## ordered PdSe<sub>0.75</sub>S<sub>1.25</sub> (R3)
PBEsol results
formation energy from the elements: -0.3 eV atom⁻¹

## In<sub>4</sub>AuSb<sub>5</sub> (Cm)
PET-OMat-S (machine-learned potential) results
lowest zone-center optical phonon frequency (negative if imaginary): 28.86 cm-1

## TiTaC (Imma)
PET-OMAD-S (machine-learned potential) results
V/N: 13 A^3/atom

## IrCo2Ni (Pmmm)
PBE results
remark: not the ground state
electronic density of states near the Fermi level (within about 0.2 eV): 1.560 states/eV per atom
average band velocity magnitude at E<sub>F</sub>: 2.365 10⁵ m/s
spin polarization near E<sub>F</sub>: -27.11 %
maximum local spin moment: 1.550 Bohr magnetons